First-principles data

Task: estimate the r²SCAN+rVV10 result for SiPSe [C2].
Answer: mass per unit volume 3.22 g/cc, energy above the lowest-energy combination of other phases 24 meV per atom and energy of cohesion 4.00 eV per atom

Task: estimate the DFT (r2SCAN) result for CsScF4 [Pmmn].
Answer: ΔEf -3.9 eV per atom

Task: estimate the hybrid DFT (HSE06) result for thortveitite-type In2Ge2O7 [C2/m].
Answer: calculated lowest direct bandgap 3.82 eV
In the lab, it shows a band gap of 4.43 eV.

Q: What does r²SCAN+rVV10 give for CuBeGaSe3 [P2_1]?
A: The calculated lowest direct bandgap is 1.57 eV.